When hexagonal SrCuSi in #194 is calculated with GGA-PBEsol, the resistivity at 300 K of a square wire 8 nm wide is 24.3 μΩ cm.
We ran GGA-PBEsol on tetragonal LiIrPtIn4 in #123 and found that its resistivity at 300 K of a square wire 8 nm wide is 20.3 μΩ cm.